## clean C54 TiSi$_{2}$(001) surface, C atom (bonded to 3 H and N; C-N 1.47 Å; one of 4 alike) of intact adsorbed Sn(NMe2)4, adsorbate coverage of 0.64 per nm²
PBEsol ΔSCF on r2SCAN+rVV10 geometries results
remark: its lab check passed, but had no case like this; the thin slab distorts; the surface is metastable, as it has a lower form; partly dissociated, with a bond stretched by over 18%; at best metastable, as a reacted form is lower
C 1s core-level binding energy (CLBE, Fermi-level reference, aligned to one measured peak): 285.38 eV

## amorphous HfO$_{2}$ bearing 6.7 OH groups per square nanometer, C atom (in C12H33HfN4; bonded to 2 H, N and C; C-N 1.45 Å, C-C 1.52 Å; one of 3 alike) of reacted Hf(NEtMe)4 (turned into C12H33HfN4 (with H from the slab, on O)), adsorbate coverage of 0.42 per nm²
HSE06 ΔSCF on r2SCAN+rVV10 geometries results
remark: its lab check passed, but had no case like this; one small patch, and a learned potential made the glass; other products may be lower
C 1s core-level binding energy (CLBE, from the surface's pre-adsorption vacuum level, aligned to one measured peak): 289.95 eV

## hydroxyl-terminated bixbyite Y$_{2}$O$_{3}$(111) with 3.1 bridging OH groups per square nanometer, C atom (in CHO2; bonded to H and 2 O) of reacted HCOOH (split into CHO2 (on Y) and H (on O)), adsorbate coverage of 0.52 per nm²
r2SCAN ΔSCF on r2SCAN+rVV10 geometries results
remark: its lab check passed, but had no case like this; other products may be lower; less sure, as electrons probably drifted into a level that the hole pulls down
C 1s core-level binding energy (CLBE, from the surface's pre-adsorption vacuum level, aligned to one measured peak): 292.63 eV

## bare monoclinic ZrO2(001), C atom (in C3H9Si; bonded to 3 H and Si; one of 3 alike) of reacted SiMe3Cl (split into C3H9Si (on O) and Cl (on Zr)), coverage 0.93 per nm²
PBEsol ΔSCF on r2SCAN+rVV10 geometries results
remark: its lab check passed, but had no case like this; the surface is metastable, as it has a lower form; other products may be lower
C 1s core-level binding energy (CLBE, from the surface's pre-adsorption vacuum level, aligned to one measured peak): 289.28 eV

## clean Co(0001) surface, C atom (in C3H9Si; bonded to 3 H and Si; one of 3 alike) of the adsorbed product of the step SiHMe3 → SiMe3* + H*, adsorbate coverage of 1.19 per nm²
RPBE ΔSCF on r2SCAN+rVV10 geometries results
remark: its lab check passed, but had no case like this; the product may have lower forms
C 1s core-level binding energy (CLBE, Fermi-level reference, aligned to one measured peak): 283.46 eV

## bare (110)-oriented surface of rutile-structured SnO$_{2}$, C atom (in C9H17HfN2; bonded to 3 H and N; C-N 1.45 Å; one of 3 alike) of reacted HfCp(NMe2)3 (split into C9H17HfN2 (on O) and C2H6N (on Sn)), adsorbate coverage of 0.78 per nm²
HSE06 ΔSCF on r2SCAN+rVV10 geometries results
remark: its lab check passed, but had no case like this; other products may be lower
C 1s core-level binding energy (CLBE, from the surface's pre-adsorption vacuum level, aligned to one measured peak): 291.64 eV

## clean Cu(111) surface, C atom (bonded to 3 H and C; 3.5 Å above the adsorbate-free surface's top heavy atom; one of 3 alike) of intact adsorbed Si(OEt)4, adsorbate coverage of 0.67 per nm²
RPBE ΔSCF on r2SCAN+rVV10 geometries results
remark: its lab check passed, but had no case like this
C 1s core-level binding energy (CLBE, Fermi-level reference, aligned to one measured peak): 285.18 eV

## chlorinated α-Al$_{2}$O$_{3}$(0001) slab with a terminal Cl density of 5.1 nm⁻² and a bridging OH density of 5.1 nm⁻², C atom (in C9H24HfN3; bonded to 2 H, N and C; one of 3 alike) of the adsorbed product of the step O-H* + Hf(NEtMe)4 → O-Hf(NEtMe)3* + HNEtMe, adsorbate coverage of 0.73 per nm²
HSE06 ΔSCF on r2SCAN+rVV10 geometries results
remark: its lab check passed, but had no case like this; the product may have lower forms
C 1s core-level binding energy (CLBE, from the surface's pre-adsorption vacuum level, aligned to one measured peak): 292.33 eV

## bare Mo(110), C atom (bonded to 2 H, O and C; one of 4 alike) of intact adsorbed Hf(OEt)4, coverage 0.65 per nm²
RPBE ΔSCF on r2SCAN+rVV10 geometries results
remark: its lab check passed, but had no case like this
C 1s core-level binding energy (CLBE, Fermi-level reference, aligned to one measured peak): 286.09 eV

## amorphous SiO$_{2}$ bearing 4.1 OH groups per square nanometer, C atom (in a molecule with no bond to the surface; bonded to 2 H, N and C; one of 2 alike) of intact adsorbed HNEt2, adsorbate coverage of 0.69 per nm²
r2SCAN ΔSCF on r2SCAN+rVV10 geometries results
remark: its lab check passed, but had no case like this; one small patch, and a learned potential made the glass; the surface is metastable, as it has a lower form; at best metastable, as a reacted form is lower
C 1s core-level binding energy (CLBE, from the surface's pre-adsorption vacuum level, aligned to one measured peak): 291.13 eV

## bare Pt(111), C atom (bonded to O and 2 C, and to Pt of the surface) of intact adsorbed acetylacetone (enol), coverage 0.94 per nm²
PBEsol ΔSCF on r2SCAN+rVV10 geometries results
remark: its lab check passed, but had no case like this
C 1s core-level binding energy (CLBE, Fermi-level reference, aligned to one measured peak): 285.45 eV

## adsorbate-free β-Si$_{3}$N$_{4}$(0001), C atom (in C5H5; bonded to H and 2 C; one of 4 alike) of reacted MgCp2 (split into C5H5Mg (on N and Si) and C5H5 (on Si)), adsorbate coverage of 0.67 per nm²
PBEsol ΔSCF on r2SCAN+rVV10 geometries results
remark: its lab check passed, but had no case like this; the surface is metastable, as it has a lower form; other products may be lower
C 1s core-level binding energy (CLBE, from the surface's pre-adsorption vacuum level, aligned to one measured peak): 289.65 eV